DFT results

Calculations on H_Co in CoSi(100) (Co/Si-terminated, site depth 0.1 Å) (H relaxed to one side of the vacancy, including the energy of vacancy formation) with RPBE on rescaled rev-vdW-DF2 geometries (remark: the same calculation in rev-vdW-DF2 missed its lab check on pure metals) yield a segregation energy (from the like site 4.3 Å deep, negative if this site is favored) of -1.29 eV.
With BEEF-vdW on rescaled rev-vdW-DF2 geometries, we obtain for the Al-terminated NiAl(100) surface with one Al atom at 2.9 Å depth replaced by In (remark: the same calculation in rev-vdW-DF2 missed its lab check on pure metals) a segregation energy (from the like site 5.7 Å deep, negative if this site is favored) of -0.19 eV.